Calculated properties

Formula & Space group & System & Theory & Remark & Result \\
\hline
L12 Pd3Sn & Pm-3m & Mg substituting for Sn, 1 in 8 & PBEsol & doubtful & net magnetic moment of the simulation cell (spin only) 0.192 Bohr magnetons; largest single-site spin moment (m_max) 0.009 Bohr magnetons \\
Cl6 Nb1 Rb2 & Fm-3m & Ta_Nb, 1 in 4 & LDA & doubtful: it includes the strain energy of another functional's geometry & energy of substitution -0.06 eV \\
Fe1 Li1 Nb1 Sn1 & F-43m & Co_Fe, 1 in 8 & PBEsol & doubtful: the moment doesn't fit the electron count, so bands are partly filled on this k-mesh & net magnetic moment of the simulation cell (spin only) 0.759 Bohr magnetons; largest single-site spin moment (m_max) 0.226 Bohr magnetons \\
Ag1 Hf1 In1 Pd1 & F-43m & - & r2SCAN & - & cell parameter a 6.625 Å; density 11.59 g cm⁻³; average distance from each atom to its closest neighbor 2.869 Å; minimum distance between any two atoms 2.869 Å \\
Ca4NiO6 & R-3c & - & PBEsol & - & formation energy per atom -2.47 eV atom⁻¹ \\
CdHg4Se2Te3 & R3m & (11-20) surface, 4.5 Å film & HSE06 & - & ionization potential 5.68 eV \\
La2 Mg1 O1 Y1 & P4/mmm & Y_Mg[0], 40-atom cell & TM & - & electronic density of states near the Fermi level (within about 0.4 eV) 0.862 states/eV per atom \\
Ir3 Ti4 V1 & I4/mmm & - & PBEsol & - & electronic density of states near the Fermi level (within about 0.2 eV) 0.501 states/eV per atom; G_H 87.38 GPa; E_VRH 232.4 GPa; C11 349.5 GPa; C12 168.3 GPa; C13 159.1 GPa \\